| compound | system | functional | remark | result |
|---|---|---|---|---|
| gas-phase silylation Ni(acac)2 + SiH2Cl2 = Ni(SiHCl2)(acac) + Hacac | Hacac: acetylacetone (enol), acac: acetylacetonate | transition-state theory with Eckart tunneling on PBE0-D3(BJ)//ωB97X-D3(BJ) | not checked against measurements; a ground state's spin is unsure; needs a change of spin, so may be far slower | log10 of the high-pressure rate constant k_∞ (cm³ molecule⁻¹ s⁻¹) on the triplet potential energy surface at T = 100 °C -30.9; log10 of the high-pressure rate constant k_∞ (cm³ molecule⁻¹ s⁻¹) on the triplet potential energy surface at T = 200 °C -27.6; log10 of the high-pressure rate constant k_∞ (cm³ molecule⁻¹ s⁻¹) on the triplet potential energy surface at T = 300 °C -25.5; log10 of the high-pressure rate constant k_∞ (cm³ molecule⁻¹ s⁻¹) on the triplet potential energy surface at T = 400 °C -23.9 |
| the gas-phase protolysis Ti(CH3)(NH2)Cl2 + NH3 → Ti(CH3)(NH2)2Cl + HCl | - | transition-state theory with Eckart tunneling on ωB97M-V//ωB97X-D3(BJ) | this method missed its lab check on rates | log10 of the high-pressure-limit rate constant (cm³ molecule⁻¹ s⁻¹) at 100 °C -22.6; log10 of the high-pressure-limit rate constant (cm³ molecule⁻¹ s⁻¹) at 200 °C -20.7; log10 of the high-pressure-limit rate constant (cm³ molecule⁻¹ s⁻¹) at 300 °C -19.4; log10 of the high-pressure-limit rate constant (cm³ molecule⁻¹ s⁻¹) at 400 °C -18.4 |
| gas-phase ligand exchange between TiH(CH3)Cl2 and SiH4 to form TiH2(CH3)Cl and SiH3Cl | - | transition-state theory with Eckart tunneling on CCSD(T)//ωB97X-D3(BJ) | not checked against measurements; its basis overbinds saddles with such heavy atoms, so the barrier is probably too low | log10 of the high-pressure-limit rate constant (cm³ molecule⁻¹ s⁻¹) at 100 °C -28.8; log10 of the high-pressure-limit rate constant (cm³ molecule⁻¹ s⁻¹) at 200 °C -25.5; log10 of the high-pressure-limit rate constant (cm³ molecule⁻¹ s⁻¹) at 300 °C -23.4; log10 of the high-pressure-limit rate constant (cm³ molecule⁻¹ s⁻¹) at 400 °C -21.9 |
| the gas-phase protolysis Al(CH3)2(NH2) + NH3 → Al(CH3)(NH2)2 + CH4 | - | transition-state theory with Eckart tunneling on ωB97M-V//ωB97X-D3(BJ) | this method missed its lab check on rates | log10 of the high-pressure-limit rate constant (cm³ molecule⁻¹ s⁻¹) at 100 °C -18.2; log10 of the high-pressure-limit rate constant (cm³ molecule⁻¹ s⁻¹) at 200 °C -17.2; log10 of the high-pressure-limit rate constant (cm³ molecule⁻¹ s⁻¹) at 300 °C -16.4; log10 of the high-pressure-limit rate constant (cm³ molecule⁻¹ s⁻¹) at 400 °C -15.8 |
| the gas-phase protolysis MoCp2Cl2 + CH3OH → Mo(CH3O)Cp2Cl + HCl | - | transition-state theory with Eckart tunneling on PW6B95-D3(BJ)//ωB97X-D3(BJ) | the same calculation in ωB97M-V missed its lab check on rates | log10 of the high-pressure-limit rate constant (cm³ molecule⁻¹ s⁻¹) at 100 °C -28.0; log10 of the high-pressure-limit rate constant (cm³ molecule⁻¹ s⁻¹) at 200 °C -25.3; log10 of the high-pressure-limit rate constant (cm³ molecule⁻¹ s⁻¹) at 300 °C -23.5; log10 of the high-pressure-limit rate constant (cm³ molecule⁻¹ s⁻¹) at 400 °C -22.2 |
| the gas-phase ligand exchange Ni(CH2CHCH2)Cp + SiF4 → NiCpF + SiF3CH2CHCH2 | - | transition-state theory with Eckart tunneling on PW6B95-D3(BJ)//ωB97X-D3(BJ) | not checked against measurements; needs a change of spin, so may be far slower; another path, which needs no crossing of spins, may set the rate | log10 of the high-pressure rate constant k_∞ (cm³ molecule⁻¹ s⁻¹) on the triplet potential energy surface at T = 100 °C -26.8; log10 of the high-pressure rate constant k_∞ (cm³ molecule⁻¹ s⁻¹) on the triplet potential energy surface at T = 200 °C -24.0; log10 of the high-pressure rate constant k_∞ (cm³ molecule⁻¹ s⁻¹) on the triplet potential energy surface at T = 300 °C -22.2; log10 of the high-pressure rate constant k_∞ (cm³ molecule⁻¹ s⁻¹) on the triplet potential energy surface at T = 400 °C -20.9 |
| the gas-phase abstraction Cu(Me-amd) + H → Cu(CH3NC(CH2)NCH3) + H2 | Me-amd: N,N'-dimethylacetamidinate | transition-state theory with Eckart tunneling on ωB97M-V//ωB97X-D3(BJ) | not checked against measurements | log10 of the high-pressure-limit rate constant (cm³ molecule⁻¹ s⁻¹) at 100 °C -15.3; log10 of the high-pressure-limit rate constant (cm³ molecule⁻¹ s⁻¹) at 200 °C -14.4; log10 of the high-pressure-limit rate constant (cm³ molecule⁻¹ s⁻¹) at 300 °C -13.8; log10 of the high-pressure-limit rate constant (cm³ molecule⁻¹ s⁻¹) at 400 °C -13.4 |
| gas-phase abstraction Ti(CH3)2Cp2 + H → Ti(CH2)(CH3)Cp2 + H2 | - | transition-state theory with Eckart tunneling on PBE0-D3(BJ)//ωB97X-D3(BJ) | not checked against measurements | log10 of the high-pressure-limit rate constant (cm³ molecule⁻¹ s⁻¹) at 100 °C -11.8; log10 of the high-pressure-limit rate constant (cm³ molecule⁻¹ s⁻¹) at 200 °C -11.5; log10 of the high-pressure-limit rate constant (cm³ molecule⁻¹ s⁻¹) at 300 °C -11.4; log10 of the high-pressure-limit rate constant (cm³ molecule⁻¹ s⁻¹) at 400 °C -11.2 |